DFT results

Task: estimate the r²SCAN+rVV10//PBE0-D3(BJ) result for the gas-phase reaction CH2CHCHCCH2 → CH2CHCHCCH + H.
Answer: reaction enthalpy ΔrH at T = 298 K 333.5 kJ/mol

Task: estimate the B2GP-PLYP-D3(BJ)//ωB97X-D3(BJ) result for SiCl2(NCO)⁺ formation from gas-phase SiCl3(NCO) (e⁻ + SiCl3(NCO) → SiCl2(NCO)⁺ + Cl + 2e⁻) (remark: not checked against measurements).
Answer: thermodynamic threshold (T = 0 K) 12.29 eV

Q: What does HSE06//r²SCAN+rVV10 give for the reaction Cl(g) → Cl(surface) on Cl-adsorbed β-Si3N4(10-10) (6.0 atoms/nm² added to the pristine surface) (surface unit cell of 1.32 nm²) (remark: not checked against measurements; a rebuilt layer, which a real surface needn't reach)?
A: The mean ΔE_rxn from zero up to this coverage is -3.40 eV.

Task: estimate the r²SCAN+rVV10 result for oxygen-deficient antipolar Pbca HfO2 with cation fractions of 12.5% La and 6.25% Ti compensated by vacancies at 3.12% of the oxygen positions (no applied stress, one SQS realization with cell contents Hf26La4Ti2O62) (remark: not checked against measurements; the polar phase is strongly distorted).
Answer: energy difference from the polar Pca2_1 phase, E − E(Pca2_1) -11.5 meV per formula unit

Task: estimate the HSE06 result for In on Si's site next to In on Si's site in diamond cubic Si (space group Fd-3m) (charge -1, spin 1/2, about D3d symmetry, nucleus: Si with 4 Si at 2.34 to 2.36 Å, 7.55 Å from the atom with the most spin, mean of 6 alike) (remark: the isotropic part lacks core polarization).
Answer: ²⁹Si isotropic hyperfine coupling constant -3.88 MHz and ²⁹Si anisotropic HFCC A_aniso (A∥ = A_iso + 2A_aniso) -0.92 MHz

Task: estimate the RPBE//rev-vdW-DF2 result for the decomposition of surface-bound C2H6 to 2 surface-bound CH3 fragments on cobalt/silicon-terminated CoSi(100) (remark: the reactant is unbound in this method, so this means little).
Answer: ETS − EIS, with the adsorbed reactant as initial state 2.42 eV

Q: What does rev-vdW-DF2 give for the band of the bend of OH bonded to two Hf (the highest in wavenumber of 3 such; 3 modes per cell) at the reacting site before the step O-H* + HfCl4 → O-HfCl3* + HCl on hydroxylated monoclinic HfO2(001), with 7.6 bridging OH per nm² (1.1 nm² cell) (remark: such values missed their lab check in r2SCAN+rVV10)?
A: The intensity-weighted average harmonic wavenumber is 1105 cm-1.

Q: What does r²SCAN+rVV10 give for initially clean diamond(100)-(2×1) with symmetric dimers after adsorption of 23.7 O atoms per nm² (surface unit cell of 1.01 nm²) (remark: a rebuilt layer, which a real surface needn't reach; r2SCAN+rVV10's magnetism here may be an artefact)?
A: The number of cleaved back bonds in the supercell is 20.

Task: estimate the HSE06 result for interstitial Zn in HfZrO4 (space group P-1) (an ordered alloy) (remark: a further charge may be stable; a lower state may be missing; this method missed its lab check).
Answer: highest stable charge state 2 e and q_min (lowest stable charge state) 0.00 e

Task: estimate the r²SCAN+rVV10 result for the etch step (*O)3SiCl + Cl2(g) → (*O)2SiCl2 + *OCl (Cl2 breaking the Si-O back bond) on low-cristobalite SiO2(101) carrying 4.9 single silanol (≡Si–OH) sites per nm² (1.63 nm² supercell).
Answer: Δμ⊥ per cell (initial surface → adsorbed products, outward positive) 0.03 e Å

Task: estimate the r²SCAN + SOC + Boltzmann transport with a constant relaxation time result for MoSi2-type Ti2Pd (space group I4/mmm) (r2SCAN structure) (remark: the same calculation in r2SCAN missed its lab check on Hall coefficients for a constant mean free path).
Answer: ordinary low-field Hall coefficient RH for B ∥ a at 295 K (negative for electrons) 0.699 ×10⁻¹⁰ m³/C, low-field ordinary Hall coefficient RH at 295 K for B ∥ c -0.702 ×10⁻¹⁰ m³/C and 295 K ordinary Hall coeff. (low field, avg. over directions, − for electrons, + for holes) 0.232 ×10⁻¹⁰ m³/C

Q: What does r²SCAN on HSE06 geometries give for interstitial O next to interstitial O in α-Al2O3 (space group R-3c) (charge -1, spin 1/2, about C1 symmetry, nucleus: O with 4 Al at 1.83 to 1.99 Å, 2.29 Å from the atom with the most spin) (remark: this charge is never the stable one)?
A: The ¹⁷O quadrupole coupling constant is 2.41 MHz and the integrated spin magnetization in the atom's Voronoi volume is 0.018 electrons.